First-principles data

SiO$_{2}$ (amorphous, OH coverage 4.1 nm⁻²), reaction O-H* + MgCp2 → O-Mg(C5H5)* + CpH (first ligand exchange), 1.45 nm² cell; rev-vdW-DF2//r²SCAN+rVV10 (remark: not checked against measurements; one patch of a glass that a learned potential made; the reference surface relaxed to a lower form); reaction energy (from the separated reactants to the separated products) -0.90 eV; reaction energy (from the separated reactants to the separated products, at the best site found) -0.96 eV; reaction energy (from the separated reactants to the adsorbed products, before desorption) -1.53 eV; desorption energy of the gaseous product 0.62 eV
monoclinic hafnium dioxide, yttrium on the hafnium site paired with tin on the hafnium site (Y$_\text{Hf}$–Sn$_\text{Hf}$), charge 0, spin 1/2, about C1 symmetry, nucleus: O with 3 Hf at 2.05 to 2.13 Å, 2.74 Å from the atom with the most spin; HSE; isotropic ¹⁷O hyperfine coupling a -3.12 MHz; axial ¹⁷O hyperfine coupling b (A∥ = a + 2b) -4.01 MHz; net spin on the atom (in its Voronoi cell) 0.021 electrons; net s spin on the atom (in its PAW sphere) 0.001 electrons; net p spin on the atom (in its PAW sphere) 0.019 electrons